Calculated properties

Ge5Si3C6 (space group Cm), phosphorus dopant on a germanium site (site 5 of 5), 1 in every 20 substituted by r2SCAN+SOC -> N(E) within ~0.4 eV of EF 0.148 states/eV per atom
D022 vanadium trialuminide, palladium dopant on a vanadium site, 1 in every 9 substituted by hybrid DFT (HSE06) -> N(E) within ~0.4 eV of EF 0.136 states/eV per atom
TiW2NbSe8 (titanium tungsten niobium selenide) (space group P-6m2), neutral titanium on the tungsten site, 36-atom supercell by hybrid DFT (HSE06) -> N(E) within ~0.4 eV of EF 0.317 states/eV per atom
MoPdSe4 (molybdenum palladium selenide) (space group P21/c) by hybrid DFT (HSE06) (remark: doubtful: a missing or small moment may come from starting with too little spin, or none) -> N(E) within ~0.4 eV of EF 0.434 states/eV per atom
intermetallic IrCuAl (space group I4mm) by DFT-PBEsol -> N(E) within ~0.4 eV of EF 0.351 states/eV per atom
Zr4V3N7 (zirconium vanadium nitride) (space group R3m), sulfur dopant on a nitrogen site (site 7 of 7), 14.3% S doping by DFT-PBEsol -> N(E) within ~0.4 eV of EF 0.621 states/eV per atom, spin polarization near EF 5.48 %, total spin magnetic moment of the cell 0.449 μ_B, largest single-site spin moment (m_max) 0.233 μ_B
LuCu2O4 (lutetium copper oxide) (space group I41/a), mercury dopant on a copper site, 1 in every 8 substituted by DFT-PBEsol -> N(E) within ~0.4 eV of EF 0.377 states/eV per atom, spin polarization near EF 20.20 %, total spin magnetic moment of the cell 2.545 μ_B, largest single-site spin moment (m_max) 0.303 μ_B
intermetallic LaNi3Cu (space group Imma) by hybrid DFT (HSE06) -> N(E) within ~0.4 eV of EF 0.369 states/eV per atom